First-principles data

Cu9GaAl2 (P4/mmm), substitutional silicon impurity at the aluminum site (SiAl), 1 in every 8 substituted by LDA -> electronic DOS in a window of about ±0.4 eV centered on the Fermi energy 0.275 states/eV per atom
Sc3Pd12Sn (P4/mmm), neutral scandium vacancy defect (VSc) (site 2 of 2), 32 atoms per supercell by PBEsol -> electronic DOS in a window of about ±0.4 eV centered on the Fermi energy 0.747 states/eV per atom
Zr5Sn3Si (P63/mcm), substitutional gallium impurity at the silicon site (GaSi), 1 in every 4 substituted by r2SCAN+D3(BJ) -> electronic DOS in a window of about ±0.4 eV centered on the Fermi energy 0.562 states/eV per atom
A15 Ta3Sn, substitutional tungsten impurity at the tin site (WSn), 1 in every 8 substituted by HISS -> electronic DOS in a window of about ±0.4 eV centered on the Fermi energy 0.666 states/eV per atom
Ir2Si (Pnma), substitutional platinum impurity at the iridium site (PtIr) (site 1 of 2), 1 in every 16 substituted by HSE06 -> electronic DOS in a window of about ±0.4 eV centered on the Fermi energy 0.354 states/eV per atom
Bi2Te3-type In2Te3, substitutional antimony impurity at the indium site (SbIn), 1 in every 14 substituted by LDA (remark: doubtful: the cells may differ in a second way, such as a distortion that only some of them made, so their differences needn't come from the stated change) -> electronic DOS in a window of about ±0.4 eV centered on the Fermi energy 0.239 states/eV per atom
MgLaCoAl2 (P4/mmm), substitutional copper impurity at the cobalt site (CuCo), 1 in every 8 substituted by AM05 -> electronic DOS in a window of about ±0.4 eV centered on the Fermi energy 0.440 states/eV per atom
Ti3Se (P1), Te substituting for Se, 1 in 8 by HSE06 -> electronic DOS in a window of about ±0.4 eV centered on the Fermi energy 0.516 states/eV per atom